Ru2MnO6 (space group P-31m) by r2SCAN+U -> shear modulus 75 GPa, Young's modulus 184 GPa
Sb2Po2S (space group R-3m) by r2SCAN+rVV10 -> shear modulus 19 GPa, Young's modulus 48 GPa
Fe9Mn3O16 (space group Cm) by r2SCAN+U -> shear modulus 64 GPa, Young's modulus 171 GPa
SnFeMn (space group Pnma) by DFT-r2SCAN -> shear modulus 27 GPa, Young's modulus 70 GPa
CoMn3 (space group Immm) by DFT-r2SCAN -> shear modulus 68 GPa, Young's modulus 170 GPa
YSiB2O5N (space group P-1) by DFT-r2SCAN -> shear modulus 148 GPa, Young's modulus 363 GPa
Be2PtFe (space group I4/mmm) by DFT-r2SCAN -> shear modulus 78 GPa, Young's modulus 205 GPa
SnCa2S4 (space group Pmn2_1) by r2SCAN+rVV10 -> shear modulus 21 GPa, Young's modulus 54 GPa
CdAl2SnAs4 (space group Pmn21) by r2SCAN+rVV10 -> shear modulus 33 GPa, Young's modulus 85 GPa
ZrAgNS (space group Pmmn) by DFT-r2SCAN -> shear modulus 43 GPa, Young's modulus 115 GPa
Sr2CaPbO (space group P4/mmm) by DFT-r2SCAN -> shear modulus 41 GPa, Young's modulus 97 GPa
Fe7Al8 (space group C2/m) by DFT-r2SCAN -> shear modulus 75 GPa, Young's modulus 190 GPa
Al3Ni2Cu3S8 (space group P1) by DFT-r2SCAN -> shear modulus 33 GPa, Young's modulus 87 GPa
YbSr2Si3O9 (space group C2/c) by DFT-r2SCAN -> shear modulus 45 GPa, Young's modulus 114 GPa
CrTiGe (space group P-62m) by DFT-PBEsol -> shear modulus 81 GPa, Young's modulus 209 GPa
Fe2Ge (space group Pbcm) by DFT-r2SCAN -> shear modulus 35 GPa, Young's modulus 96 GPa
Fe6W5Ti2 (space group R-3m) by DFT-r2SCAN -> shear modulus 100 GPa, Young's modulus 258 GPa
W2Ni2Cu3CaO12 (space group Pn-3) by DFT-r2SCAN -> shear modulus 95 GPa, Young's modulus 245 GPa
Mn3MoO6 (space group R-3) by r2SCAN+U -> shear modulus 50 GPa, Young's modulus 134 GPa
CoTaAs2 (space group P6_3/mmc) by DFT-r2SCAN -> shear modulus 97 GPa, Young's modulus 246 GPa
Cu2NiV2O8 (space group C2/m) by r2SCAN+U -> shear modulus 50 GPa, Young's modulus 130 GPa
Ni3CoMn4As4 (space group P-43m) by DFT-r2SCAN -> shear modulus 51 GPa, Young's modulus 135 GPa
Be18Ni2TiScSi4 (space group I4/mcm) by DFT-r2SCAN -> shear modulus 120 GPa, Young's modulus 277 GPa
Hf2Mn2CoGa (space group C2/m) by DFT-r2SCAN -> shear modulus 88 GPa, Young's modulus 216 GPa
Fe3Nb3H (space group Fd-3m) by DFT-r2SCAN -> shear modulus 62 GPa, Young's modulus 166 GPa
CuTaO3 (space group R-3c) by r2SCAN+U+rVV10 -> shear modulus 84.3 GPa, Young's modulus 225 GPa
TiMgO2 (space group R-3m) by DFT-r2SCAN -> shear modulus 137 GPa, Young's modulus 328 GPa
BaScInTe4 (space group I-4) by r2SCAN+rVV10 -> shear modulus 11 GPa, Young's modulus 28 GPa
LiSi2N3 (space group Cc) by DFT-r2SCAN -> shear modulus 128 GPa, Young's modulus 311 GPa
CrMn3O6 (space group Ia-3) by DFT-r2SCAN -> shear modulus 85 GPa, Young's modulus 223 GPa
Au2Ag2Mn (space group C2/m) by DFT-r2SCAN -> shear modulus 35 GPa, Young's modulus 96 GPa
Mo10MgAg6O33 (space group P1) by r2SCAN+U -> shear modulus 19 GPa, Young's modulus 50 GPa